Calculations on monoclinic Na2MnSc2S6 (C2/m, #12) with HSE06 yield a calculated energy gap of 1.0 eV.
With r2SCAN+rVV10, we obtain for monoclinic Tl3InPu2Te6 (C2/m, #12) a size of the spin moment per plutonium atom with spin-orbit interaction included of 4.79 μB.
Calculations on Ba3Fe3O8 (Amm2) with HSE06 yield a calculated energy gap of 0.2 eV.
With r²SCAN, we obtain for tetragonal Ca2MgGe2 (P4/mbm, #127) an unscreened free-carrier plasma energy ħω_p of 2.94 eV, a smallest eigenvalue of the unscreened plasma frequency tensor of 2.85 eV, an energy of the lowest-lying plasmon of 13.22 eV, a solar absorptance of an opaque sample of 56 %, a visible light transmittance of a 10 nm film of 38 % and a hyperbolic window width of 0.00 eV.
Calculations on rhombohedral YRh3H6 (R32, #155) with r²SCAN yield a real part of the dielectric function at 633 nm of -1.6 and an imaginary part of the dielectric function at 633 nm of 13.
Calculations on orthorhombic SrPtAl (Pbcm, #57) with r²SCAN yield a modulus of elasticity in shear of 27.9 GPa, an E-modulus of 73.7 GPa, a Poisson coefficient of 0.32, a density of 7.48 g/cm³, a modulus of hydrostatic compression of 64.2 GPa and a universal anisotropic index of 1.3.
With r²SCAN, we obtain for Ba2Pd6AsP (R-3m) a mean atoms-in-molecules (AIM) basin volume for Ba of 25.7 Å^3, a mean atoms-in-molecules (AIM) basin volume for Pd of 20.7 Å^3, a mean atoms-in-molecules (AIM) basin volume for As of 19.4 Å^3 and a mean atoms-in-molecules (AIM) basin volume for P of 14.9 Å^3.
With r2SCAN+rVV10, we obtain for monoclinic C7H6O2 (P21/c, #14) a ΔE_hull of 215 meV atom⁻¹, an E_coh of 5.17 eV per atom and a density of 1.47 g/cm³.